Simulation summary

At the HSE06+D3 level, hexagonal SiHBr3 (space group #173) (at 8 GPa) shows a calculated min. direct gap of 5.230 eV.